Simulation summary

gaseous methanesulfonic acid (MeSO3H), S atom (bonded to 3 O and C), gas phase, single molecule; all-electron r²SCAN ΔSCF on r²SCAN+rVV10 geometries; EB(S 2p3/2) − EB(S 2p3/2 of S bonded to 2 H in gas-phase H2S): 4.33 eV
bare h-La2O3(0001), S atom (bonded to H and C, and to La of the surface) of intact adsorbed EtSH, surface coverage 0.83 nm⁻²; r²SCAN ΔSCF on r²SCAN+rVV10 geometries (remark: not checked against measurements; at best metastable, as a reacted form is lower; a little less sure, as it converged slowly); binding-energy shift ΔEb of the S 2p3/2 photoelectron peak from that of S bound to H and C in gas-phase EtSH: -0.65 eV; final-state (screening) part of the S 2p3/2 shift (relative to S bonded to H and C in gaseous EtSH): -1.27 eV
hydroxylated anatase TiO2(001), with 4.7 terminal OH per nm², S atom (in CH3O3S; bonded to 3 O and C) of the adsorbed product of the step OH* + MeSO3H → O3SMe* + H2O, coverage 0.78 per nm²; HSE06 ΔSCF on r²SCAN+rVV10 geometries (remark: not checked against measurements; the real surface's full reconstruction is left out; the product may have lower forms); S 2p3/2 XPS chemical shift vs. gas-phase CH3SO3H (S bonded to 3 O and C): -0.70 eV
adsorbate-free Rh (111) facet, S atom (bonded to H and C, and to 2 Rh of the surface) of intact adsorbed MeSH, surface coverage 1.01 nm⁻²; r²SCAN ΔSCF on r²SCAN+rVV10 geometries (remark: not checked against measurements; at best metastable, as a reacted form is lower); core-level S 2p3/2 binding-energy shift (relative to S bonded to H and C in gaseous MeSH, after adding the adsorbate-free surface's work function): -0.15 eV; initial-state part of the S 2p3/2 shift (relative to S bonded to H and C in gaseous MeSH, after adding the adsorbate-free surface's work function): 3.51 eV; final-state (screening) part of the S 2p3/2 shift (relative to S bonded to H and C in gaseous MeSH, after adding the adsorbate-free surface's work function): -3.66 eV
bare Mo(110), S atom (bonded to 4 Mo of the surface) of reacted SF4 (split into S (on Mo) and 4 × F (on Mo)), coverage 0.89 per nm²; PBEsol ΔSCF on r²SCAN+rVV10 geometries (remark: not checked against measurements; other products may be lower); shift in S 2p3/2 core ionisation energy (binding energy plus adsorbate-free surface work function) relative to sulfur attached to 4 F in SF4 gas: -10.53 eV